Computed values

An O atom (bonded to 2 In and 1 Zn; 3.60 Å from the defect) at interstitial H (charge -1; as H on metal; nearest metals In at 1.9 Å, In at 2.0 Å, In at 2.8 Å, In at 3.1 Å and In at 3.4 Å) in amorphous In-Ga-Zn oxide (In:Ga:Zn = 2:2:1) was studied in r2SCAN meta-GGA (remark: such values missed their lab check; a learned potential made the glass; usually not the lowest form at this charge), where its quadrupole coupling C_Q of ¹⁷O equals 6.50 MHz and its field-gradient asymmetry η equals 0.34. An O atom (bonded to 3 In; 3.34 Å from the defect) at an O vacancy (charge 0; the missing O was bonded to 3 In; nearest metals In at 1.7 Å, In at 1.8 Å, In at 2.8 Å, In at 3.3 Å and In at 3.7 Å) in amorphous ternary oxide containing indium and zinc in a mole ratio of 2 to 1 was studied in r2SCAN meta-GGA (remark: such values missed their lab check; a learned potential made the glass), where its quadrupole coupling C_Q of ¹⁷O equals 4.67 MHz and its field-gradient asymmetry η equals 0.65. Within r2SCAN meta-GGA, an O atom (bonded to 1 In and 2 Ga at 1.83 to 2.12 Å) in amorphous In-Ga-Zn oxide (In:Ga:Zn = 2:1:1) (defect-free, quenched sample 2) (remark: such values missed their lab check; a learned potential made the glass) is found to have a quadrupole coupling C_Q of ¹⁷O of 3.87 MHz and a field-gradient asymmetry η of 0.64. Within r2SCAN meta-GGA, an O atom (bonded to 1 In, 1 Ga and 2 Zn; 2.77 Å from the defect) at an O vacancy holding one H (charge -1; as H on metal; the missing O was bonded to 3 In and 1 Zn; nearest metals Ga at 1.7 Å, In at 1.7 Å, In at 2.5 Å, In at 2.9 Å and Zn at 3.2 Å) in amorphous In-Ga-Zn oxide (In:Ga:Zn = 4:1:1) (remark: such values missed their lab check; a learned potential made the glass; metals trap two of the electrons, and in HSE06 such forms are almost never as stable as charge +1) is found to have a quadrupole coupling C_Q of ¹⁷O of -2.37 MHz and a field-gradient asymmetry η of 0.50. An O atom (bonded to 2 Ga and 1 Zn; 3.01 Å from the defect) at an O vacancy (charge +2; the missing O was bonded to 1 Ga and 2 Zn; nearest metals Zn at 2.4 Å, Zn at 2.6 Å, Ga at 2.8 Å, Ga at 3.4 Å and Ga at 3.4 Å) in amorphous phase of In-Ga-Zn-O with 1:3:2 cation stoichiometry was studied in LAK on r2SCAN geometries (remark: such values missed their lab check; a learned potential made the glass), where its quadrupole coupling C_Q of ¹⁷O equals 4.86 MHz. Within r2SCAN with semicore states, an O atom (bonded to 1 In and 2 Ga at 1.78 to 2.05 Å) in amorphous ternary oxide containing indium and gallium in a mole ratio of 1 to 1 (quenched sample no. 1, free of defects) (remark: such values missed their lab check; a learned potential made the glass) is found to have a quadrupole coupling C_Q of ¹⁷O of -4.28 MHz. An O atom (bonded to 1 In, 1 Ga and 2 Zn; 2.85 Å from the defect) (the higher in coupling of 2 such) at an O vacancy (charge 0; the missing O was bonded to 1 Ga and 2 Zn; nearest metals Ga at 1.5 Å, Zn at 1.7 Å, Zn at 1.7 Å, Zn at 3.4 Å and Zn at 3.4 Å) in amorphous phase of In-Ga-Zn-O with 1:1:4 cation stoichiometry was studied in HSE06 on r2SCAN geometries (remark: such values missed their lab check; a learned potential made the glass), where its quadrupole coupling C_Q of ¹⁷O equals 3.22 MHz. An O atom (bonded to 1 In, 1 Ga and 1 Zn at 1.83 to 2.10 Å) (the higher in coupling of 2 such) in amorphous phase of In-Ga-Zn-O with 4:2:3 cation stoichiometry (quenched sample no. 6, free of defects) was studied in HSE06 on r2SCAN geometries (remark: such values missed their lab check; a learned potential made the glass), where its quadrupole coupling C_Q of ¹⁷O equals 5.39 MHz. Within LAK on r2SCAN geometries, an O atom (bonded to 2 In and 2 Zn at 1.98 to 2.19 Å) in amorphous ternary oxide containing indium and zinc in a mole ratio of 1 to 5 (quenched sample no. 2, free of defects) (remark: such values missed their lab check; a learned potential made the glass) is found to have a quadrupole coupling C_Q of ¹⁷O of -2.20 MHz. Within r2SCAN meta-GGA, an O atom (bonded to 2 In, 1 Ga and 1 Zn; 2.52 Å from the defect) at an O vacancy holding two H (charge +2; as one H on metal and a hydroxyl; the missing O was bonded to 2 In, 1 Ga and 1 Zn; nearest metals In at 2.0 Å, In at 2.2 Å, Ga at 2.2 Å, Zn at 2.9 Å and Ga at 3.4 Å) in amorphous phase of In-Ga-Zn-O with 3:1:2 cation stoichiometry (remark: such values missed their lab check; a learned potential made the glass) is found to have a quadrupole coupling C_Q of ¹⁷O of -2.06 MHz and a field-gradient asymmetry η of 0.21. Within r2SCAN with semicore states, an O atom (bonded to 3 In and 1 Ga at 2.05 to 2.19 Å) in amorphous phase of In-Ga-Zn-O with 10:1:1 cation stoichiometry (quenched sample no. 3, free of defects) (remark: such values missed their lab check; a learned potential made the glass) is found to have a quadrupole coupling C_Q of ¹⁷O of -1.18 MHz. An O atom (bonded to 3 In and 1 Zn; 3.09 Å from the defect) at an O vacancy holding one H (charge +1; as H on metal; the missing O was bonded to 3 In and 1 Ga; nearest metals Ga at 1.9 Å, In at 2.2 Å, In at 2.4 Å, In at 2.5 Å and Ga at 3.4 Å) in amorphous In-Ga-Zn oxide (In:Ga:Zn = 2:1:2) was studied in r2SCAN meta-GGA (remark: such values missed their lab check; a learned potential made the glass), where its quadrupole coupling C_Q of ¹⁷O equals 3.29 MHz and its field-gradient asymmetry η equals 0.15. An O atom (of a hydroxyl; neighbours Zn at 1.89 Å (which has 4 O), Zn at 2.04 Å (5 O), In at 2.30 Å (6 O); H at 0.970 Å; 0.97 Å from the defect) at interstitial H (charge +1; as a hydroxyl; nearest metals Zn at 2.3 Å, Zn at 2.4 Å, Ga at 2.5 Å, In at 2.9 Å and In at 2.9 Å) in amorphous phase of In-Ga-Zn-O with 2:1:3 cation stoichiometry was studied in LAK on r2SCAN geometries (remark: such values missed their lab check; a learned potential made the glass), where its quadrupole coupling C_Q of ¹⁷O equals -6.53 MHz and its field-gradient asymmetry η equals 0.36. An O atom (bonded to 1 In and 2 Ga; to 1 In, 2 Ga and 1 Zn without the defect; 3.29 Å from the defect) at an O vacancy holding one H (charge +1; as H on metal; the missing O was bonded to 1 In, 1 Ga and 1 Zn; nearest metals In at 2.1 Å, Zn at 2.4 Å, Ga at 3.3 Å, In at 3.5 Å and Zn at 3.7 Å) in reduced-density amorphous InGaZnO4 (ρ = 5.24 g cm⁻³) was studied in HSE06 on r2SCAN geometries (remark: such values missed their lab check; a learned potential made the glass; includes a lasting rearrangement of the glass), where its quadrupole coupling C_Q of ¹⁷O equals 4.28 MHz. Within LAK on r2SCAN geometries, an O atom (bonded to 3 In and 1 Zn at 1.98 to 2.27 Å) in amorphous phase of In-Ga-Zn-O with 3:1:1 cation stoichiometry (quenched sample no. 4, free of defects) (remark: such values missed their lab check; a learned potential made the glass) is found to have a quadrupole coupling C_Q of ¹⁷O of 1.69 MHz. An O atom (bonded to 1 In and 2 Ga; 3.63 Å from the defect) (the lower in coupling of 2 such) at an O vacancy holding two H (charge 0; as two H on metals; the missing O was bonded to 1 Ga and 3 Zn; nearest metals Zn at 1.7 Å, Zn at 1.9 Å, Zn at 1.9 Å, Ga at 2.4 Å and In at 3.5 Å) in amorphous phase of In-Ga-Zn-O with 1:2:1 cation stoichiometry was studied in HSE06 on r2SCAN geometries (remark: such values missed their lab check; a learned potential made the glass; includes a lasting rearrangement of the glass), where its quadrupole coupling C_Q of ¹⁷O equals 6.13 MHz. Within LAK on r2SCAN geometries, an O atom (bonded to 4 Zn at 1.89 to 1.96 Å) in amorphous ternary oxide containing gallium and zinc in a mole ratio of 1 to 5 (quenched sample no. 1, free of defects) (remark: such values missed their lab check; a learned potential made the glass) is found to have a quadrupole coupling C_Q of ¹⁷O of -1.20 MHz. Within r2SCAN with semicore states, an O atom (bonded to 2 Ga and 2 Zn at 1.90 to 2.12 Å) in amorphous Ga-Zn oxide (Ga:Zn = 5:1) (defect-free, quenched sample 1) (remark: such values missed their lab check; a learned potential made the glass) is found to have a quadrupole coupling C_Q of ¹⁷O of 2.40 MHz. Within r2SCAN meta-GGA, an O atom (bonded to 3 Ga; 3.10 Å from the defect) at an O vacancy (charge +2; the missing O was bonded to 2 Ga and 1 Zn; nearest metals Zn at 2.7 Å, Ga at 2.7 Å, Ga at 3.1 Å, Zn at 3.7 Å and Ga at 3.8 Å) in amorphous ternary oxide containing gallium and zinc in a mole ratio of 1 to 1 (remark: such values missed their lab check; a learned potential made the glass; the sign means little, as η is near 1) is found to have a quadrupole coupling C_Q of ¹⁷O of -6.52 MHz and a field-gradient asymmetry η of 0.97. An O atom (bonded to 1 In and 2 Ga at 1.83 to 2.08 Å) in amorphous In-Ga-Zn oxide (In:Ga:Zn = 3:2:1) (defect-free, quenched sample 2) was studied in r2SCAN with semicore states (remark: such values missed their lab check; a learned potential made the glass), where its quadrupole coupling C_Q of ¹⁷O equals 5.01 MHz. Within r2SCAN meta-GGA, an O atom (bonded to 4 Zn; 3.05 Å from the defect) at an O vacancy (charge 0; the missing O was bonded to 4 Zn; nearest metals Zn at 1.5 Å, Zn at 1.5 Å, Zn at 1.8 Å, Ga at 2.9 Å and Zn at 3.0 Å) in amorphous ternary oxide containing gallium and zinc in a mole ratio of 1 to 2 (remark: such values missed their lab check; a learned potential made the glass) is found to have a quadrupole coupling C_Q of ¹⁷O of -2.86 MHz and a field-gradient asymmetry η of 0.28. Within LAK on r2SCAN geometries, an O atom (bonded to 2 In and 1 Ga; 2.84 Å from the defect) at interstitial H (charge -1; as H on metal; nearest metals In at 1.8 Å, In at 2.1 Å, Ga at 2.9 Å, In at 3.0 Å and Ga at 3.4 Å) in amorphous phase of In-Ga-Zn-O with 2:3:1 cation stoichiometry (remark: such values missed their lab check; a learned potential made the glass; usually not the lowest form at this charge; the sign means little, as η is near 1) is found to have a quadrupole coupling C_Q of ¹⁷O of -3.81 MHz. Within LAK on r2SCAN geometries, an O atom (bonded to 4 In; 3.42 Å from the defect) at an O vacancy holding one H (charge -1; as H on metal; the missing O was bonded to 3 In; nearest metals In at 1.9 Å, In at 2.0 Å, In at 2.4 Å, In at 2.7 Å and Zn at 4.0 Å) in amorphous In-Zn oxide (In:Zn = 5:1) (remark: such values missed their lab check; a learned potential made the glass; the structure isn't a minimum in HSE06; it may ionize in a larger cell; metals trap two of the electrons, and in HSE06 such forms are almost never as stable as charge +1) is found to have a quadrupole coupling C_Q of ¹⁷O of 1.14 MHz. An O atom (bonded to 1 In and 3 Zn; 3.08 Å from the defect) at an O vacancy holding two H (charge +2; as one H on metal and a hydroxyl; the missing O was bonded to 1 In and 3 Zn; nearest metals Zn at 1.9 Å, Zn at 1.9 Å, In at 2.4 Å, Zn at 2.5 Å and Zn at 3.0 Å) in amorphous ternary oxide containing indium and zinc in a mole ratio of 1 to 3 was studied in LAK on r2SCAN geometries (remark: such values missed their lab check; a learned potential made the glass), where its quadrupole coupling C_Q of ¹⁷O equals 1.19 MHz.